Computed values

When Mg substituting for Mo at the (112)[1-10] symmetric tilt grain boundary in C11b MoSi2 (one solute atom per 0.82 nm²) is calculated with r²SCAN (remark: not checked against measurements), the FS segregation energy of the solute from a substitutional site in bulk MoSi2, minimum-energy site on either fracture surface (negative = bound) is -2.95 eV.
We ran r²SCAN on Mn substituting for Si at the coincidence interface of tetragonal MoSi2(110) with Ta-terminated WC-type TaN(0001) (one solute atom per 0.71 nm², matched at 4:9 surface cells, rotated by 0.1°, TaN strained by 2.8% and 2.5%) (remark: not checked against measurements; an idealized interface, with no sites tried inside the TaN; the host has moments that may be an artifact; the conductor would break within itself first) and found that its fracture-surface segregation energy of a substitutional solute relative to bulk MoSi2, solute on the MoSi2 side (negative if bound) is -1.44 eV.
We ran r²SCAN on Cl substituting for Si at the coincidence interface of tetragonal MoSi2(110) with TiN(001) (one solute atom per 1.06 nm², matched at 6:12 surface cells, rotated by 1.7°, TiN strained by 2.7% and -3.8%) (remark: not checked against measurements; an idealized interface, with no sites tried inside the TiN) and found that its fracture-surface segregation energy of a substitutional solute relative to bulk MoSi2, solute on the MoSi2 side (negative if bound) is -5.08 eV.